Computed values

We ran TASK on CsPdO6I (P312, No. 149) and found that its CBM effective mass is 2.25 m_e.